First-principles data

CsNdO2 (space group R-3m), at 2 GPa / DFT (PBEsol) (remark: doubtful: the run may have ended in a false, metastable or unconverged electronic or spin state; without LO-TO splitting) / top optical phonon: 422 cm⁻¹
Bi12SnO20 (space group I23) / DFT (PBEsol) / volume: 16.0 Å³ per atom
NbPdSi (space group #194) / optB86b-vdW / density of states within about 0.2 eV of the Fermi level: 0.559 states/eV per atom
Ga<sub>3</sub>AlInBi<sub>3</sub>Sb<sub>2</sub> (space group #1) / DFT (PBEsol) / energy of formation: 0.00 eV per atom
HfPdAl<sub>2</sub> (space group #123), lattice parameters set to HfPdGa<sub>2</sub> values / DFT-LDA / density of states within about 0.2 eV of the Fermi level: 0.417 states/eV per atom / mean Fermi velocity: 6.095 10⁵ m/s
Au<sub>2</sub>Sn (space group #36) / r²SCAN+SOC / volume: 20.7 Å³ per atom
AuGeAs2 (space group C2/m) / HSE06 hybrid DFT / volume: 20.2 Å³ per atom
RhCdAuZn3 (space group I4/mmm) / SOGGA / density of states within about 0.4 eV of the Fermi level: 0.285 states/eV per atom / energy of mixing from RhAu2Zn3 and RhCd2Zn3 in the P4/mmm structure: -20.30 meV/atom
GeS2 (space group P3121), +1.5% biaxial strain in the (0001) plane / HSE06 hybrid DFT / lattice constant a: 6.002 Å / lattice constant c: 6.979 Å / density: 3.128 g/cm³ / mean distance to the nearest neighbour: 2.229 Å / shortest distance from Ge to its first shell of neighbours: 2.229 Å / longest distance from Ge to its first shell of neighbours: 2.244 Å [measured: unstrained GeS2 (orthorhombic, Fdd2): density 2.94 g/cm³ (single crystal)]
Pt<sub>2</sub>AgIn (space group #123) / DFT (PBEsol) / elastic Debye temperature: 265.7 K
GdYIr<sub>3</sub>Ga (space group #160) / r2SCAN meta-GGA / net moment: 1.19 μB per atom
Sr2Pd (space group I4/mcm) / PET-MAD-S 1.6 (machine-learned potential) / energy of formation: -0.40 eV per atom